DFT results

Compound & Functional & Remark & Hole barrier from the lower sheet into the upper [eV] \\
\hline
bilayer with ZrNI on top of ZrNCl & r2SCAN+rVV10 with HSE06 band edges & this method failed a lab check: barrier for holes & -2.060 \\
bilayer with PtSeS on top of Mo$_{0.25}$W$_{0.75}$Te$_{2}$ & r2SCAN+rVV10 with HSE06 band edges & this method failed a lab check: barrier for holes & 1.735 \\
bilayer with WSeTe on top of In2Se3-oct & r2SCAN+rVV10 with HSE06 band edges & unreliable, as it has next to no gap; this method failed a lab check: barrier for holes & -1.588 \\
bilayer with SnS$_{2}$ on top of PbI$_{2}$ & r2SCAN+rVV10 with HSE06 band edges & this method failed a lab check: barrier for holes & 0.582 \\
bilayer with MoTeSe on top of PtTeS & r2SCAN+rVV10 with HSE06 band edges & this method failed a lab check: barrier for holes & -0.565 \\
bilayer with PtTeSe on top of PtSe$_{2}$ & r2SCAN+rVV10 with HSE06 band edges & this method failed a lab check: barrier for holes & -0.276 \\
bilayer with PtSe$_{2}$ on top of WTe$_{2}$ & r2SCAN+rVV10 with HSE06 band edges & this method failed a lab check: barrier for holes & 0.990 \\
MoSi2N4 on SnS2 & r2SCAN+rVV10 with HSE06 band edges & this method failed a lab check: barrier for holes & -1.409 \\
bilayer with GaS on top of ZrNCl & r2SCAN+rVV10 with HSE06 band edges & this method failed a lab check: barrier for holes & -0.605 \\
bilayer with PbI$_{2}$ on top of ZrS$_{2}$ & r2SCAN+rVV10 with HSE06 band edges & this method failed a lab check: barrier for holes & -0.206 \\
SnS on MoTeSe & r2SCAN+rVV10 with HSE06 band edges & this method failed a lab check: barrier for holes & -0.537 \\
bilayer with Mo$_{0.25}$W$_{0.75}$S$_{2}$ on top of MoSeS & r2SCAN+rVV10 with HSE06 band edges & this method failed a lab check: barrier for holes & -0.329 \\
bilayer with WSeTe on top of MgAl$_{2}$Se$_{4}$ & r2SCAN+rVV10 with HSE06 band edges & this method failed a lab check: barrier for holes & -0.708 \\
Mo0.75W0.25Te2 on MgAl2Se4 & r2SCAN+rVV10 with HSE06 band edges & this method failed a lab check: barrier for holes & -0.420 \\
bilayer with ZrSe$_{2}$ on top of WTe$_{2}$ & r2SCAN+rVV10 with HSE06 band edges & unreliable, as it has next to no gap; this method failed a lab check: barrier for holes & 1.104 \\
bilayer with TiNBr on top of arsenene & r2SCAN+rVV10 with HSE06 band edges & unreliable, as it has next to no gap; this method failed a lab check: barrier for holes & 0.991 \\
bilayer with SnSe on top of MoSi$_{2}$N$_{4}$ & r2SCAN+rVV10 with HSE06 band edges & this method failed a lab check: barrier for holes & -1.370 \\
bilayer with MoSe$_{2}$ on top of InSe & r2SCAN+rVV10 with HSE06 band edges & this method failed a lab check: barrier for holes & -0.820 \\
In2Se3-tet on WSe2 & r2SCAN+rVV10 with HSE06 band edges & this method failed a lab check: barrier for holes & 0.236 \\
bilayer with InSe on top of HfNI & r2SCAN+rVV10 with HSE06 band edges & this method failed a lab check: barrier for holes & 1.202 \\
bilayer with Mo$_{0.5}$W$_{0.5}$Te$_{2}$ on top of ZrS$_{2}$ & r2SCAN+rVV10 with HSE06 band edges & unreliable, as it has next to no gap; this method failed a lab check: barrier for holes & -1.870 \\
bilayer with In2Se3-tet on top of CdI$_{2}$ & r2SCAN+rVV10 with HSE06 band edges & this method failed a lab check: barrier for holes & -1.167 \\
bilayer with GaS on top of ZrNI & r2SCAN+rVV10 with HSE06 band edges & this method failed a lab check: barrier for holes & 1.445 \\
bilayer with WSeS on top of Mo$_{0.75}$W$_{0.25}$Te$_{2}$ & r2SCAN+rVV10 with HSE06 band edges & this method failed a lab check: barrier for holes & 0.847 \\
MoSTe on GaSe & r2SCAN+rVV10 with HSE06 band edges & this method failed a lab check: barrier for holes & -1.540 \\
bilayer with PtSeTe on top of HfSe$_{2}$ & r2SCAN+rVV10 with HSE06 band edges & unreliable, as it has next to no gap; this method failed a lab check: barrier for holes & -0.930 \\
bilayer with GaSe on top of Sb$_{2}$Te$_{3}$ & r2SCAN+rVV10 with HSE06 band edges & this method failed a lab check: barrier for holes & 1.183 \\
bilayer with WSi$_{2}$N$_{4}$ on top of SbI$_{3}$ & r2SCAN+rVV10 with HSE06 band edges & this method failed a lab check: barrier for holes & -0.777 \\
Mo0.75W0.25Te2 on MoSeTe & r2SCAN+rVV10 with HSE06 band edges & this method failed a lab check: barrier for holes & -0.023 \\
bilayer with TeO$_{2}$ on top of WSe$_{2}$ & r2SCAN+rVV10 with HSE06 band edges & this method failed a lab check: barrier for holes & 1.403 \\
bilayer with Bi$_{2}$Se$_{3}$ on top of antimonene & r2SCAN+rVV10 with HSE06 band edges & unreliable, as it has next to no gap; this method failed a lab check: barrier for holes & 1.280 \\
bilayer with ZrNI on top of HfS$_{2}$ & r2SCAN+rVV10 with HSE06 band edges & this method failed a lab check: barrier for holes & -1.492 \\